First-principles data

DFT (r2SCAN) predicts that a (001) slab of TlNi<sub>14</sub>Nb<sub>4</sub>Te<sub>2</sub> (I4/mmm) (spin polarization neglected) has a work function φ of 2.91 eV.
DFT (r2SCAN) gives the (111) surface of VW4Ge2Si (I4/mcm) a work function φ of 4.50 eV.
r2SCAN+rVV10 gives Rh<sub>2</sub>FeS<sub>4</sub> (Fd-3m) an E<sub>f</sub> of -0.60 eV per atom.
DFT (r2SCAN) gives a (160) slab of Pt<sub>8</sub>Na<sub>2</sub>P (Amm2) a surface energy of 1.32 J m-2.